Computed values

DD-RSH-CAM run on NaBa3TaO6 (space group R-3c), vacancy on the Ta sublattice (remark: further charges may be stable) finished: transition level above valence band (-1/-3) = 2.96 eV, transition level below conduction band (-1/-3) = 3.38 eV, transition level above valence band (-3/-4) = 3.49 eV, transition level below conduction band (-3/-4) = 2.85 eV, transition level above valence band (-4/-5) = 3.50 eV, transition level below conduction band (-4/-5) = 2.84 eV
r2SCAN on a learned potential's paths run on NiAs-type molybdenum mononitride (space group P63/mmc), N vacancy migration, path: the easiest finished: migration barrier = 1.93 eV
r2SCAN with HSE06 band edges run on CuGePS (space group R3m), vacancy on the Cu sublattice, defect formation energy minimized over growth conditions finished: formation energy with Fermi level at valence band top (charge 0) = 0.81 eV, formation energy with Fermi level at valence band top (charge -1) = 0.86 eV
HSE run on β-trisilicon tetranitride, defect pair of Ge incorporated on the Si sublattice and a Si-on-N antisite (remark: Ge_Si–Si_N can rearrange into a lower defect; shallow levels aren't counted) finished: highest stable charge = 3 e
r²SCAN run on Ca3Ge0.095Sn0.905O (space group Pm-3m), random solid solution finished: formation energy = -1.80 eV/atom
r²SCAN run on Zr5Sn3O (space group P63/mcm), neutral vacancy on the Sn sublattice, tin chemical potential at its upper limit finished: formation energy = 3.36 eV
HSE run on ordered Hg0.25Cd0.75Te (space group P-43m), F incorporated on the Te sublattice finished: transition level above valence band (+1/-1) = 1.01 eV, transition level below conduction band (+1/-1) = 0.11 eV
HSE run on beta-gallium sesquioxide, defect pair of N incorporated on the O sublattice and Si incorporated on the Ga sublattice (remark: shallow levels aren't counted) finished: lowest stable charge = 0 e